DFT results

Compound & Space group & System & Theory & E$_f$ [eV] \\
\hline
AgCo$_2$S$_4$ & Fd-3m, no. 227 & neutral v$_{S}$, S-rich & r²SCAN & 1.69 \\